crystal	system	theory	Bader charge on Ti for defect charge state q = +2 [e]	Bader charge on Ti for defect charge state q = 0 [e]	Bader charge on Ti for defect charge state q = -1 [e]	Bader charge on Ti for defect charge state q = -2 [e]
hexagonal MoTe2	titanium interstitial defect (Ti_i)	r2SCAN+rVV10	1.26	1.20	1.27	1.27